DFT results

DFT (PBEsol) predicts that a neutral vacancy on the Sn sublattice (VSn) (site 1 of 6) in ordered Sn₀.₆Ge₀.₄ (space group No. 8) (simulation box of 30 atoms) has an electronic density of states near the Fermi level (within about 0.4 eV) of 0.290 states/eV per atom.
hybrid DFT (HSE06) predicts that CaPdCuGa (space group R3m) has an electronic density of states near the Fermi level (within about 0.4 eV) of 0.371 states/eV per atom.
hybrid DFT (HSE06) gives a neutral vacancy on the Nb sublattice (VNb) (site 3 of 6) in Nb₁₄WPt (space group No. 65) (simulation box of 32 atoms) an electronic density of states near the Fermi level (within about 0.4 eV) of 0.847 states/eV per atom.
optB86b-vdW predicts that Ta5Ga2C3 (space group R-3m) has an electronic density of states near the Fermi level (within about 0.4 eV) of 0.284 states/eV per atom.